Computed values

GFN1-xTB (tight binding) gives ordered Ge₀.₃₇₅Si₀.₆₂₅ (P3m1, No. 156) (-1% biaxial strain in the (0001) plane) an energy relative to the unstrained cell of 2.493 meV/atom and a mean in-plane stress, positive in tension of -1.775 GPa. Stillinger-Weber (force field) predicts that ordered Cd₀.₅Hg₀.₂₅Zn₀.₂₅S (P3m1, No. 156) (+1.6% biaxial strain in the (0001) plane) has an energy relative to the unstrained cell of 5.122 meV/atom and a mean in-plane stress, positive in tension of 2.148 GPa. LDA predicts that ZrPCl (P3m1, No. 156) (-0.8% biaxial strain in the (0001) plane) has an energy relative to the unstrained cell of 1.221 meV/atom and a mean in-plane stress, positive in tension of -1.127 GPa. SevenNet-l3i5 (machine-learned potential) gives ordered Ge₀.₇₅Sn₀.₂₅ (R3m, No. 160) (+1.5% uniaxial strain along [11-20]) an energy relative to the unstrained cell of 0.945 meV/atom and a uniaxial stress, positive in tension of 0.757 GPa. MACE-MPA-0 (machine-learned potential) predicts that MnZnTe₂ (Cm, No. 8) (+1.5% biaxial strain in the (010) plane, other dimensions held) has an energy relative to the unstrained cell of 3.935 meV/atom and a mean in-plane stress, positive in tension of 1.310 GPa. PBE gives MgZnO2 (R-3m) (-1.5% biaxial strain in the (0001) plane, other dimensions held) an energy relative to the unstrained cell of 5.920 meV/atom and a mean in-plane stress, positive in tension of -6.162 GPa. MACE-MPA-0 (machine-learned potential) predicts that MgHgZnTe3 (P3m1) (-4.5% biaxial strain in the (0001) plane, other dimensions held) has an energy relative to the unstrained cell of 43.54 meV/atom and a mean in-plane stress, positive in tension of -5.091 GPa. LDA predicts that ordered Cd₀.₅Hg₀.₅S₀.₅Se₀.₅ (P3m1, No. 156) (+1% biaxial strain in the (0001) plane) has an energy relative to the unstrained cell of 1.422 meV/atom and a mean in-plane stress, positive in tension of 0.896 GPa. PET-MAD-S 1.6 (machine-learned potential) gives Sc₆GaN₇ (Immm, No. 71) (+1% biaxial strain in the (100) plane, other dimensions held) an energy relative to the unstrained cell of 3.443 meV/atom and a mean in-plane stress, positive in tension of 4.880 GPa. MACE-MPA-0 (machine-learned potential) predicts that PdPt3Ge2Si2 (Pm) (+1.2% biaxial strain in the (001) plane) has an energy relative to the unstrained cell of 2.676 meV/atom and a mean in-plane stress, positive in tension of 2.199 GPa. SevenNet-l3i5 (machine-learned potential) predicts that AlCu (P-6m2) (+0.8% biaxial strain in the (0001) plane) has an energy relative to the unstrained cell of 0.811 meV/atom and a mean in-plane stress, positive in tension of 1.174 GPa. PBE+D3(BJ) gives La₄BiSb₃ (Pm3̄m, No. 221) (-2.25% uniaxial strain along [001]) an energy relative to the unstrained cell of 7.819 meV/atom and a uniaxial stress, positive in tension of -3.553 GPa. PET-OMat-S (machine-learned potential) predicts that MnCoNi₂ (Pmmm, No. 47) (+1% biaxial strain in the (010) plane) has an energy relative to the unstrained cell of 1.107 meV/atom and a mean in-plane stress, positive in tension of 1.495 GPa. PBE gives Si₅C₃Ge₂ (R3m, No. 160) (+3% biaxial strain in the (0001) plane, other dimensions held) (remark: doubtful) an energy relative to the unstrained cell of 18.56 meV/atom. SevenNet-0 (machine-learned potential) gives Rb₂AgCrF₆ (Fm3̄m, No. 225) (-3% uniaxial strain along [110], other dimensions held) an energy relative to the unstrained cell of 3.126 meV/atom and a uniaxial stress, positive in tension of -2.013 GPa. PET-MAD-S 1.6 (machine-learned potential) gives a two-dimensional (2D) nanosheet of GaSbBr₆ (+1.5% biaxial strain in its plane) an energy relative to the unstrained cell of 1.906 meV/atom and a mean in-plane stress, positive in tension of 0.394 N/m. PBEsol gives CaZn₂P₂ (P3̄m1, No. 164) (-1.5% biaxial strain in the (10-10) plane) an energy relative to the unstrained cell of 4.773 meV/atom and a mean in-plane stress, positive in tension of -2.568 GPa. rev-vdW-DF2 gives β-Pb3P2O8 (R-3m) (+2% biaxial strain in the (11-20) plane) an energy relative to the unstrained cell of 1.872 meV/atom and a mean in-plane stress, positive in tension of 1.306 GPa. PBE predicts that ScTaO4 (P21) (+1% uniaxial strain along [100], other dimensions held) has an energy relative to the unstrained cell of 0.970 meV/atom and a uniaxial stress, positive in tension of 3.259 GPa. SevenNet-l3i5 (machine-learned potential) predicts that ordered Sn₀.₄₃₇₅Si₀.₅₆₂₅ (R3m, No. 160) (-3% biaxial strain in the (0001) plane) has an energy relative to the unstrained cell of 15.75 meV/atom and a mean in-plane stress, positive in tension of -3.220 GPa. SevenNet-0 (machine-learned potential) predicts that InGaPSb (Pm) (-0.75% biaxial strain in the (001) plane) has an energy relative to the unstrained cell of 0.686 meV/atom and a mean in-plane stress, positive in tension of -0.518 GPa. PET-OMat-S (machine-learned potential) gives Ni₂Cu₃Al (Pm, No. 6) (+2.4% biaxial strain in the (001) plane, other dimensions held) an energy relative to the unstrained cell of 14.19 meV/atom and a mean in-plane stress, positive in tension of 7.460 GPa. PBEsol predicts that ordered W₀.₅Mo₀.₅ (Cmmm, No. 65) (+1.5% uniaxial strain along [001]) (remark: doubtful) has an energy relative to the unstrained cell of 3.281 meV/atom. MACE-MPA-0 (machine-learned potential) gives ordered Cd₀.₅Zn₀.₅MnSe₂ (Pm, No. 6) (+3% biaxial strain in the (100) plane) an energy relative to the unstrained cell of 11.29 meV/atom and a mean in-plane stress, positive in tension of 2.258 GPa. PET-MAD-S 1.6 (machine-learned potential) predicts that ZrNiAl (P6̄2m, No. 189) (-3% biaxial strain in the (0001) plane) has an energy relative to the unstrained cell of 2.204 meV/atom and a mean in-plane stress, positive in tension of -0.581 GPa. r²SCAN gives Cd4SeTe3 (Pmm2) (-4.5% biaxial strain in the (100) plane, other dimensions held) (remark: doubtful) an energy relative to the unstrained cell of 47.75 meV/atom. LDA predicts that O1-NiO2 (P-3m1) (+1.5% biaxial strain in the (0001) plane, other dimensions held) has an energy relative to the unstrained cell of 6.119 meV/atom and a mean in-plane stress, positive in tension of 7.111 GPa. PET-OMat-S (machine-learned potential) gives CoNi3 (R-3m) (-1.5% uniaxial strain along [0001]) an energy relative to the unstrained cell of 2.589 meV/atom and a uniaxial stress, positive in tension of -5.198 GPa. PBEsol gives w-BN (P63mc) (-1% uniaxial strain along [0001]) an energy relative to the unstrained cell of 2.062 meV/atom and a uniaxial stress, positive in tension of -10.79 GPa. PET-OMat-S (machine-learned potential) predicts that ordered InP₀.₂As₀.₈ (Cm, No. 8) (-4.5% biaxial strain in the (001) plane, other dimensions held) has an energy relative to the unstrained cell of 47.64 meV/atom and a mean in-plane stress, positive in tension of -6.432 GPa. SevenNet-0 (machine-learned potential) predicts that TiPdGe (P6̄2m, No. 189) (-1% biaxial strain in the (0001) plane) has an energy relative to the unstrained cell of 1.029 meV/atom and a mean in-plane stress, positive in tension of -1.069 GPa. PBE gives Ga₂AlSbAs₂ (P3m1, No. 156) (-2% uniaxial strain along [11-20]) an energy relative to the unstrained cell of 2.613 meV/atom and a uniaxial stress, positive in tension of -1.738 GPa.